First-principles data

Si4Ge3C (P-43m), neutral Ge vacancy, 32-atom cell
functional: SCAN
density of states within about 0.4 eV of the Fermi level: 0.218 states/eV per atom

cubic gold (Au) (Fm-3m, No. 225), (110)-oriented surface, 7.2 Å slab
functional: r2SCAN+SOC
density of states within about 0.2 eV of the Fermi level: 0.320 states/eV per atom

trigonal HfS2Se2Sn (P3m1, No. 156), As dopant on a Se site (As_Se) (next to 3 Sn), sublattice concentration 1/8
functional: vdW-DF-cx
calculated widest gap near the Fermi level: 0.453 eV
calculated gap between filled and empty levels: 0.000 eV

orthorhombic PdPtSi2 (Pmn21, No. 31), Zn dopant on a Si site (Zn_Si) (site 1 of 2), sublattice concentration 1/16
functional: LDA
substitution energy: -0.2 eV

Fe2Ni2AsP (R-3m), (11-20) surface, 5.6 Å film
functional: PBEsol
work function: 4.6 eV

Pt2Mo-type VNi2 (Immm), (001) surface, 11.3 Å film
functional: PBEsol
density of states within about 0.2 eV of the Fermi level: 1.203 states/eV per atom

FeCo4 (C2/m)
functional: PBE
net moment: 1.8 μB per atom
experiment: Fe0.2Co0.8 (alloy): saturation moment per atom = 1.95 μB

orthorhombic BCoNi (Fmmm, No. 69), neutral B monovacancy (V_B), 24-atom supercell at -2.4% (100) epitaxial strain ({001} in tetragonal indexing), pure-element chemical potentials
functional: MACE-MPA-0 (machine-learned potential)
defect formation energy: 1.2 eV

orthorhombic Ge2N3Na(110) (Cmc21, No. 36), 15.1 Å slab
functional: r2SCAN+rVV10
surface energy: 1.4 J/m²

HfZrN2 (P4/mmm), Ta substituting for Hf, 1 in 8
functional: PET-OMAD-S (machine-learned potential)
substitution energy: 1.7 eV

AlCu, (11-20) film, approx. thickness 10 Å, Sn instead of the outermost Al
functional: PBEsol
work function: 4.3 eV

PdNiSi2 (Pmm2), (110) surface, 6.8 Å film
functional: LDA
density of states within about 0.2 eV of the Fermi level: 0.328 states/eV per atom

Sn2GeN4 (P21/m)
functional: HSE06@PBE
calculated band gap: 1.8 eV

AgPb4O4Cl (P4/n), sheet, 2 layers
functional: rev-vdW-DF2
mean distance to the nearest neighbour: 2.306 Å
height between the outermost atoms: 12.15 Å
mean spacing of the layers: 6.287 Å

tetragonal AsW(110) (I41md, No. 109), 5.9 Å slab
functional: LDA
density of states within about 0.2 eV of the Fermi level: 0.626 states/eV per atom

CuAl2-type iron distannide(101), 6.1 Å slab
functional: r2SCAN
remark: not the ground state; doubtful: it includes the strain energy of another functional's geometry
surface energy: 0.7 J/m²